Calculated properties

Task: estimate the ωB97M-V//ωB97X-D3(BJ) result for gaseous AsF2⁻ (anion of: arsenic difluoride).
Answer: ground-state spin multiplicity 1

Task: estimate the ωB97M-V//ωB97X-D3(BJ) result for gaseous Hf(MeCp)⁺ (cation of: (methylcyclopentadienyl)hafnium) (remark: a ground state's spin is unsure; spin-contaminated).
Answer: ground-state spin multiplicity 1

Task: estimate the ωB97M-V//ωB97X-D3(BJ) result for gaseous CCl3O⁺ (in loosely held pieces, cation of: trichloromethoxy radical).
Answer: ground-state spin multiplicity 1

Task: estimate the ωB97M-V//ωB97X-D3(BJ) result for gaseous Mo(OH)2⁺ (cation of: dihydroxomolybdenum).
Answer: ground-state spin multiplicity 4